| Formula | Case | Theory | Remark | Final-state energy with products adsorbed, relative to reactants at infinite separation [eV] |
|---|---|---|---|---|
| bare (111) face of copper | reaction HfCp(OMe)3 → Hf(OMe)3* + C5H5* (HfCp(OMe)3 = (cyclopentadienyl)trimethoxohafnium) at a full inhibitor layer of aniline (bound by aniline → C6H6N* + ½ H2; 5.4 per nm²), less one molecule per cell,, 1.48 nm² surface unit cell | optB88-vdW//r²SCAN+rVV10 | not checked against measurements | 0.55 |